First-principles data

[harmonic transition-state theory on r2SCAN+rVV10//rev-vdW-DF2] *CH2OH → *CHOH + *H over W(110) (remark: the same calculation in rev-vdW-DF2 missed its lab check on barriers): log10 k_fwd (s⁻¹) at 200 °C = 8.3, log10 k_fwd (s⁻¹) at 300 °C = 9.1, log10 k_fwd (s⁻¹) at 400 °C = 9.7, log10 of the reverse reaction rate per site in s⁻¹ at unit coverages and 300 °C = 4.2
[harmonic transition-state theory on rev-vdW-DF2] dissociation of adsorbed HI into adsorbed H and I on the Al-terminated γ-TiAl(110) surface (remark: this method missed its lab check on barriers; the path may rise further; only an estimate, as no saddle converged): log10 k_fwd (s⁻¹) at 200 °C = 12.5, log10 k_fwd (s⁻¹) at 300 °C = 12.7, log10 k_fwd (s⁻¹) at 400 °C = 12.8, log10 of the reverse reaction rate per site in s⁻¹ at unit coverages and 300 °C = -1.5, log10 of the probability of reaction per surface impingement from the gas at 300 °C = -0.1
[harmonic transition-state theory on r2SCAN+rVV10//rev-vdW-DF2] reaction (MeCp)* + O* → cyclo[C(CH2)CHCHCHCH]* + OH* on Pt(111) (remark: the same calculation in rev-vdW-DF2 missed its lab check on barriers; the barrier may be too low, as DFT didn't follow the whole path): log10 k_fwd (s⁻¹ per site, unit coverages) at 200 °C = 4.0, log10 k_fwd (s⁻¹ per site, unit coverages) at 300 °C = 5.5, log10 k_fwd (s⁻¹ per site, unit coverages) at 400 °C = 6.6, log10 of the reverse reaction rate per site in s⁻¹ at unit coverages and 300 °C = 2.6
[harmonic transition-state theory on optB88-vdW//rev-vdW-DF2] Ti(cyclo[CCHCHCHCHCH])* → Ti* + cyclo[CCHCHCHCHCH]* on Al-terminated Al3Ti(110) (remark: the same calculation in rev-vdW-DF2 missed its lab check on barriers; the saddle has no imaginary mode on a rigid slab; the program warned about an electronic state): log10 k_fwd (s⁻¹) at 200 °C = -6.1, log10 k_fwd (s⁻¹) at 300 °C = -2.7, log10 k_fwd (s⁻¹) at 400 °C = -0.2, log10 of the reverse reaction rate per site in s⁻¹ at unit coverages and 300 °C = 9.2
[harmonic transition-state theory on RPBE//rev-vdW-DF2] SiClOC(CH3)(CHC(CH3)(O))* → SiOC(CH3)(CHC(CH3)(O))* + Cl* on the Si-terminated (011) surface of MnP-type RhSi (b < a < c): log10 k_fwd (s⁻¹) at 200 °C = 8.8, log10 k_fwd (s⁻¹) at 300 °C = 9.5, log10 k_fwd (s⁻¹) at 400 °C = 10.0, log10 of the reverse reaction rate per site in s⁻¹ at unit coverages and 300 °C = 11.8
[harmonic transition-state theory on optB88-vdW//rev-vdW-DF2] reaction cyclo[C(CCH)CCHCHCH]* → cyclo[C(C)CCHCHCH]* + CH* on Ni/Si-terminated NiSi(111) (remark: the same calculation in rev-vdW-DF2 missed its lab check on barriers; a much lower path may exist): log10 k_fwd (s⁻¹) at 200 °C = -8.6, log10 k_fwd (s⁻¹) at 300 °C = -4.9, log10 k_fwd (s⁻¹) at 400 °C = -2.2
[harmonic transition-state theory on optB88-vdW//rev-vdW-DF2] splitting of chemisorbed CH2CCHCHCHCHCHCH into adsorbed CHCHCHCHCHCHCCH and a hydrogen adatom on Al-terminated θ-CuAl2(001) (remark: the same calculation in rev-vdW-DF2 missed its lab check on barriers): log10 k_fwd (s⁻¹) at 200 °C = -4.4, log10 k_fwd (s⁻¹) at 300 °C = -1.3, log10 k_fwd (s⁻¹) at 400 °C = 0.9, log10 of the reverse reaction rate per site in s⁻¹ at unit coverages and 300 °C = -0.3
[harmonic transition-state theory on optB88-vdW//rev-vdW-DF2] *CC(O)O → *CCO + *O over Cu(111) (remark: the same calculation in rev-vdW-DF2 missed its lab check on barriers): log10 k_fwd (s⁻¹) at 200 °C = 9.6, log10 k_fwd (s⁻¹) at 300 °C = 10.2, log10 k_fwd (s⁻¹) at 400 °C = 10.6, log10 of the reverse reaction rate per site in s⁻¹ at unit coverages and 300 °C = 2.1
[harmonic transition-state theory on r2SCAN+rVV10//rev-vdW-DF2] reaction TiI4* + SiCl3* → TiI3* + SiCl3I* on Si-terminated C49-TiSi2(021) (axes a < c < b) (remark: the same calculation in rev-vdW-DF2 missed its lab check on barriers; the surface itself rearranges; close to its periodic image, so may depend on the cell's size; further bonds break past the saddle): log10 k_fwd (s⁻¹ per site, unit coverages) at 200 °C = 1.0, log10 k_fwd (s⁻¹ per site, unit coverages) at 300 °C = 3.1, log10 k_fwd (s⁻¹ per site, unit coverages) at 400 °C = 4.5
[harmonic transition-state theory on rev-vdW-DF2] elementary step Rh(CH2CHCH2)* → Rh* + CH2CHCH2* over the (111) facet of rhodium with oxygen preadsorbed at 11.9 atoms nm⁻², slab cell with a surface area of 1.01 nm² (remark: this method missed its lab check on clean surfaces' barriers; the layer rearranges into a higher form than its reference, and a lower one may exist; the barrier may be too high, as the path starts above the reactants' lowest state): log10 k_fwd (s⁻¹) at 200 °C = -12.3, log10 k_fwd (s⁻¹) at 300 °C = -7.9, log10 k_fwd (s⁻¹) at 400 °C = -4.8, log10 of the reverse reaction rate per site in s⁻¹ at unit coverages and 300 °C = 0.4
[harmonic transition-state theory on rev-vdW-DF2] the reaction MoO(NH2)Cl4* → MoOCl4* + NH2* on Mo/N-terminated β-Mo2N(001) (remark: this method missed its lab check on barriers; the barrier may be too low, as DFT didn't follow the whole path): log10 k_fwd (s⁻¹) at 200 °C = 8.2, log10 k_fwd (s⁻¹) at 300 °C = 9.0, log10 k_fwd (s⁻¹) at 400 °C = 9.5, log10 of the reverse reaction rate per site in s⁻¹ at unit coverages and 300 °C = -7.3
[harmonic transition-state theory on optB88-vdW//rev-vdW-DF2] RuCl2(CO)3 + Al → RuCl(CO)3 + AlCl reaction with all species adsorbed on Ru(0001) (remark: the same calculation in rev-vdW-DF2 missed its lab check on barriers): log10 k_fwd (s⁻¹ per site, unit coverages) at 200 °C = 10.0, log10 k_fwd (s⁻¹ per site, unit coverages) at 300 °C = 10.5, log10 k_fwd (s⁻¹ per site, unit coverages) at 400 °C = 10.8, log10 of the reverse reaction rate per site in s⁻¹ at unit coverages and 300 °C = 2.5